Task: estimate the HSE06 result for a substitutional Fe impurity at the Ti site in rutile titanium dioxide (charge 0, spin 2, about D2h symmetry, nucleus: Ti with 6 O at 1.93 to 1.99 Å, 2.9 Å from the atom with the most spin, mean of 2 alike) (remark: not checked against measurements).
Answer: e²qQ/h of ⁴⁷Ti -23.1 MHz and EFG asymmetry (Vxx − Vyy)/Vzz 0.23